Simulation summary

At the DSH level, BaIn2SnO6 (R-3) shows a calculated band gap Eg of 5.43 eV.
According to r²SCAN, MnOs6Ga (P-6m2) (keeping the MnNi6Ga lattice) has a N(E) within ~0.2 eV of EF of 0.771 states/eV per atom.
According to r²SCAN, Pd9AuSn2 (P4/mmm) (remark: without LO-TO splitting) has a highest Γ-point phonon frequency of 201 cm-1.
According to PBEsol+DMFT, MnAg2Sn (Fm-3m) has a maximum long-time d-shell magnetic moment in the paramagnetic phase of 3.802 Bohr magnetons and a maximum short-time (τ = 0) d-shell moment of 3.871 Bohr magnetons.
According to r2SCAN+rVV10, HgPbF6 (R-3) has a calculated band gap Eg of 1.87 eV.
According to r²SCAN, K2TiBr4I2 (C2/m) (pressurized to 6 GPa) (remark: doubtful: two programs disagree under PBEsol) has a median ħω of optical transitions of 3.870 eV.
According to r²SCAN, V12Sn2SiGe (Fm-3) (keeping the V12Mo2SiGe lattice) has a calculated band gap Eg of 0.00 eV.
At the r²SCAN level, Cu6Sn (R-3m) shows a volumetric mass density of 9.144 g/cc, a mean distance to the closest neighbouring atom of 2.458 Å, a length of lattice vector a of 4.159 Å, a lattice parameter c of 18.18 Å and an average Sn-site bond length (8 nearest neighbors) of 2.612 Å.
At the rVV10 level, C3H6N8 (P-1) (remark: doubtful) shows an electron effective mass of 4.26 m0.
According to HSE, Hf5In2N3 (R-3m) has a N(E) within ~0.2 eV of EF of 0.279 states/eV per atom.
According to HSE, Zr6PdBi2 (P-62m) has a cell volume per atom of 22.5 Å^3/atom.
According to non-SCC DFTB+LJ (tight binding), h-boron nitride (remark: doubtful) has a directionally averaged hole effective mass (harmonic mean) of 0.936 m0.
According to r²SCAN, Mo3Al4 (I4/mmm) (on the lattice of Fe3Al4) has a mean distance to the closest neighbouring atom of 2.564 Å and an average Mo-site bond length (first coordination sphere) of 2.588 Å.
According to r²SCAN, TaMo3 (Fm-3m) has a calculated band gap Eg of 0.00 eV.
According to GGA-PBEsol, calcium silicofluoride (R-3) has a photon energy at which the absorption coefficient reaches 10 μm⁻¹ of 8.854 eV, a R(589 nm) of 2.761 %, a refractive index at 589 nm of 1.399, an imaginary part of the refractive index at 589 nm of 0.000, a refractive index at 193 nm of 1.485 and an imaginary part of the refractive index at 193 nm of 0.000.
At the PET-OMat-S (machine-learned potential) level, Pd3CuO (Pm-3m) shows a GH of 27.54 GPa, a VRH Young's modulus of 77.32 GPa, a C11 of 198.4 GPa, a C12 of 101.6 GPa, a C44 of 18.52 GPa and a VRH Poisson's ratio of 0.404.